First-principles data

Q: What does DFT (PBEsol) give for the Hf4Ru5Y (101) surface [P4/mmm] (slab thickness = 12.7 Å)?
A: The work function is 3.71 eV.